First-principles data

r2SCAN predicts that monoclinic Al4Ta11 (P2/m) has a B_0 of 185 GPa.

r2SCAN+rVV10 gives InSbSi2Te6 (P312) a B_0 of 25 GPa.

r2SCAN gives La2Mg3Ag9 (C222) a B_0 of 74 GPa.

r2SCAN predicts that tetragonal Au2Ti (I4/mmm) (without spin polarization) has a B_0 of 170 GPa.

r2SCAN+U predicts that Magnéli phase V5O9 (P-1) has a B_0 of 194 GPa.

r2SCAN predicts that monoclinic FOTi (P2_1/c) has a B_0 of 150 GPa.

r2SCAN predicts that monoclinic NOZr3 (C2/m) has a B_0 of 185 GPa.

r2SCAN predicts that Cu2CdSnSe4 (Pmn21) has a B_0 of 60 GPa.

r2SCAN predicts that rhombohedral Ag5Pd3 (R-3m) has a B_0 of 132 GPa.

r2SCAN+U gives Fe7Ti3O15 (P-1) a B_0 of 195 GPa.

r2SCAN+rVV10 predicts that rhombohedral O6WZn3 (R3) has a B_0 of 156 GPa.

r2SCAN predicts that tetragonal Pd5ScSn (P4/mmm) has a B_0 of 146 GPa.

r2SCAN+U gives triclinic BiFe4H4Li12O32P7 (P1) a B_0 of 62 GPa.

r2SCAN gives tetragonal Nb4Sb2VZn (I4/mcm) a B_0 of 163 GPa.

r2SCAN predicts that NiPt15Si8 (I-4m2) has a B_0 of 224 GPa.

In experiments on Hf (P63/mmc), the bulk modulus is 109 GPa (300 K). PBEsol gives hcp Hf (P6_3/mmc) a B_0 of 114 GPa.

r2SCAN+rVV10 predicts that LaScSi3 (Cmcm) has a B_0 of 96 GPa.

PBEsol predicts that orthorhombic B2Ti2Zn (Cmmm) has a B_0 of 181 GPa.

r2SCAN predicts that rhombohedral Ca3MnO6Zn (R-3c) has a B_0 of 137 GPa.

r2SCAN+rVV10 predicts that Mg2Zn11 (Pm-3) has a B_0 of 87 GPa.

r2SCAN predicts that cubic PdSnZr (F-43m) has a B_0 of 129 GPa.

PBEsol gives BaLa2Ru (Pmmn) a B_0 of 23 GPa.

r2SCAN+rVV10 predicts that monoclinic HfN6Y5 (C2/m) has a B_0 of 190 GPa.

r2SCAN predicts that CsIrO4 (I41/a) has a B_0 of 19 GPa.

r2SCAN predicts that tetragonal Ga3Nb (I4/mmm) has a B_0 of 137 GPa.

r2SCAN gives monoclinic CoLi3Mn2O6 (C2) a B_0 of 128 GPa.

r2SCAN gives TlGaTe2 (I4/mcm) a B_0 of 25 GPa.

r2SCAN gives monoclinic IrLiO6Sm2 (P2_1/c) a B_0 of 131 GPa.

r2SCAN+rVV10 predicts that monoclinic Ca2N8Si5 (Cc) has a B_0 of 177 GPa.

r2SCAN gives orthorhombic OTi2Zn (Cmcm) a B_0 of 158 GPa.

r2SCAN predicts that Zr5Sb4 (P63/mcm) has a B_0 of 113 GPa.

r2SCAN predicts that rhombohedral Ba7Nb4O21Ti2 (R-3m) has a B_0 of 125 GPa.